Simulation summary

We ran r2SCAN+rVV10 on the reaction Si-N + HF → Si-F + H-N of one molecule with one Si-N bond in amorphous Si<sub>46</sub>N<sub>32</sub>C<sub>26</sub>H<sub>28</sub> (SiCN:H, [H] = 21 at.%) (at one 1.81 Å bond picked for a low transition state, with the attacked Si bonded to 2 N and 2 C, and the leaving N to 3 Si at angles of 95° and 130° to the bond, at the transition state) (remark: the glass is a bond-switching model; the highest of 2 saddles) and found that its atoms-in-molecules (AIM) charge on the Si undergoing attack is 2.86 e, its net Bader charge on the departing N is -2.10 e, its partial charge (Bader) on the molecule's F is -0.81 e and its Bader effective charge of the H atom that undergoes transfer is 0.53 e.